Crystal  Symmetry  Functional  Result
thallium lead scandium chloride (TlPbScCl6)  P-31c  r2SCAN+rVV10  ΔEf -1.8 eV/atom
Ba3Pt2 intermetallic  P-3m1  r²SCAN  Ba 5d partial density of states at the Fermi level per eV per Ba atom 0.64; Pt 5d partial density of states at the Fermi level per eV per Pt atom 0.14
CoAl5 intermetallic  Pmma  r²SCAN  Re(ε) at 633 nm -0.73; imaginary part of the dielectric function at 633 nm 32
sodium americium sulfide (Na2AmS3)  C2/m  r²SCAN  ΔEf -1.5 eV/atom
BaCaAu4Bi2  R-3m  r2SCAN+rVV10  unscreened free-carrier plasma energy ħω_p 4.85 eV; lowest unscreened intraband plasma energy over electric-field directions 3.35 eV; lowest plasmon energy 11.33 eV; localized surface plasmon resonance quality factor −ε1/ε2 at 633 nm 0.58; opaque-surface solar absorptance α_sol 36 %; light transmittance τv of a 10 nm layer 37 %
K3Sr2PaS6  C2/m  r2SCAN+rVV10  effective mass of holes at 3° to the a-axis 1.8 mₑ; hole mass along the b-axis 2.4 mₑ; hole effective mass at 3° from the c* axis 13 mₑ
CaSbTe2F  P4/nmm  r2SCAN+rVV10  Ca 3d partial density of states at the Fermi level per eV per Ca atom 0.004; Sb 5s partial density of states at the Fermi level per eV per Sb atom 0.008; Sb 5p partial density of states at the Fermi level per eV per Sb atom 0.035; Te 5s partial density of states at the Fermi level per eV per Te atom 0.001; Te 5p partial density of states at the Fermi level per eV per Te atom 0.021; F 2p partial density of states at the Fermi level per eV per F atom 0.00
ClCu6O8Y  Fm-3m  r²SCAN  Fermi-level density of states 0.11 per eV per atom